Computed values

With WC, we obtain for the (010) PdRb2O2 surface in No. 36 (16.8 Å slab) an electron affinity χ of 0.53 eV. Calculations on a (010)-oriented surface of imiterite (HgAg2S2) in No. 14 (3.9 Å slab) with mTASK yield an electron affinity χ of 2.67 eV. With DFT-LDA, we obtain for the (110) TiZnO3 surface in No. 36 (11.8 Å slab) an electron affinity χ of 4.67 eV. Calculations on the (001) Al2Zr3O surface in No. 213 (5.5 Å slab) with DFT (PBEsol) yield an electron affinity χ of 3.46 eV.